Calculated properties

BSeS in P-1, neutral Li at an interstitial site, 36-site supercell by HSE06+D3(BJ) → calculated max. energy gap near E_F 1.474 eV, calculated E_LUMO − E_HOMO 1.474 eV, total spin moment m_s of the cell 1 μB, highest spin moment of any atom 0.209 μB
ScIrGa in Pnma, (100) surface, 6.3 Å film by LDA → density of electronic states g(E) within roughly 0.2 eV on either side of the Fermi level 0.633 states/eV per atom
LaAuGa2Al4 in P4/mmm by LDA (remark: doubtful: it includes the strain energy of another functional's geometry) → formation energy per atom -0.52 eV per atom
Nb2Pd9Bi in P4/mmm, neutral Pd-on-Nb antisite, 24-atom host supercell, chemical potentials taken from the elemental phases by r2SCAN+SOC (remark: doubtful: it includes the strain energy of another functional's geometry) → E_form 0.50 eV
Ba2PtNi in R3m by LDA (remark: doubtful: the smearing may have much effect on the result) → highest spin moment of any atom 0.000 μB
ScHfRhCo(110) surface in F-43m, thickness t = 6.7 Å by HISS (remark: doubtful: it includes the strain energy of another functional's geometry) → γ_surf 2.00 J m-2
GaAl6P4As3 in R3m, neutral H interstitial, 42-atom cell by r2SCAN+D4 → calculated E_LUMO − E_HOMO 0.000 eV
La8RuIrPt2 in P2/m by TASK → density of electronic states g(E) within roughly 0.4 eV on either side of the Fermi level 0.820 states/eV per atom
Pt2Cu, (001) film, about 11 Å thick, with Pd for the outermost Pt by r2SCAN → density of electronic states g(E) within roughly 0.2 eV on either side of the Fermi level 1.107 states/eV per atom
Nb3MoCo8 in P3m1 by SCAN+rVV10 → density of electronic states g(E) within roughly 0.4 eV on either side of the Fermi level 1.174 states/eV per atom, spin polarization ratio near the Fermi energy -19.85 %, highest spin moment of any atom 1.753 μB
YNbSi in P4/nmm, Ta-for-Nb substitution, on 1 of 8 sublattice sites by r2SCAN → substitution energy E_sub 0.12 eV
Ta4AuC3 in P63/mmc by vdW-DF2 → density of electronic states g(E) within roughly 0.4 eV on either side of the Fermi level 0.397 states/eV per atom
Zr3In in P63/mmc by MACE-MPA-0 (machine-learned potential) → frequency of the lowest Γ-point optical mode (negative values denote imaginary frequencies) 61.66 cm-1
In6GaN7 in R-3 by LDA (remark: doubtful: it includes the strain energy of another functional's geometry) → formation energy per atom -0.04 eV per atom
Ta2MoSi2C5 in P3m1, Ga-for-Si substitution (site 1 of 2), on 1 of 8 sublattice sites by PET-OMAD-S (machine-learned potential) → substitution energy E_sub 0.91 eV
Nb4B2SnS in P-6m2, neutral B-on-S antisite, 32-site supercell by HISS (remark: doubtful: the average over energy may be far from the value at the Fermi level itself, and can even change the other way) → density of electronic states g(E) within roughly 0.4 eV on either side of the Fermi level 0.318 states/eV per atom
Sn8Ge7Si in P1, P substituting for Ge (site 6 of 7), 1 in 14 by HSE06 → density of electronic states g(E) within roughly 0.4 eV on either side of the Fermi level 0.108 states/eV per atom
Pt2CuIn4 in R-3m, (10-11) surface, 3.7 Å film by LDA (remark: doubtful: it includes the strain energy of another functional's geometry) → γ_surf 0.90 J m-2
Ta2VN3 in P-6m2, neutral V vacancy, 24-atom cell, from the pure elements by r2SCAN → E_form 4.30 eV
AuCu5Sn3Bi3 in P3m1, neutral Sn vacancy defect (site 2 of 3), 36-atom host supercell, chemical potentials taken from the elemental phases by MACE-MPA-0 (machine-learned potential) → E_form 1.17 eV
Ti3Co(100) surface in Imm2, thickness t = 7.1 Å by HSE06 → calculated bandgap energy 0.00 eV [observed: bulk Ti3Co (phase not stated): band gap = 0 eV (a metal, no gap)]
SrCaSi4 in I-4m2 by r2SCAN → cell parameter a 4.357 Å, c lattice constant 13.66 Å, mass per unit volume 3.073 g/cm³, mean nearest-neighbour distance 2.586 Å, minimum interatomic distance 2.279 Å [observed: SrCaSi4 (P-3m1): density = 2.93 g/cm³ (directly measured density)]
InGaAlP3(010) surface in Cc, thickness t = 11.9 Å by PBEsol → VBM depth below vacuum 5.34 eV
CdHg3Se4 in Pmn21 by SevenNet-0+D3(BJ) (machine-learned potential) → mean atomic volume 29.5 Å³ per atom
BaEr2NiO5(100) surface in Immm, thickness t = 3.7 Å by HSE06 → highest spin moment of any atom 2.963 μB
TaCrAlC(11-20) surface in P-6m2, thickness t = 7.4 Å by HSE12s (remark: doubtful: it includes the strain energy of another functional's geometry) → γ_surf 2.49 J m-2
ZrTiSe2Te2 in P2/m, sheet, 1 layer thick by TASK → density of electronic states g(E) within roughly 0.2 eV on either side of the Fermi level 0.149 states/eV per atom
Ti3MoC4(11-20) surface in R-3m, thickness t = 4.6 Å by rev-vdW-DF2 → WF 4.24 eV
Ti2RuNi2Al5(110) surface in P4/mmm, thickness t = 4.1 Å by r2SCAN → WF 4.40 eV
Sc3GaO in P63/mmc, neutral O vacancy defect, 30-atom host supercell, chemical potentials taken from the elemental phases by MACE-MPA-0 (machine-learned potential) → E_form 6.29 eV
Hf2Ta3, (001) film, film thickness ~9 Å, {433}-oriented with respect to the parent cubic axes by r2SCAN → density of electronic states g(E) within roughly 0.2 eV on either side of the Fermi level 1.076 states/eV per atom
Ti6Rh7Al16 in Fm-3m, neutral Al-on-Rh antisite (site 1 of 2), 29-site supercell by PBEsol → density of electronic states g(E) within roughly 0.4 eV on either side of the Fermi level 0.399 states/eV per atom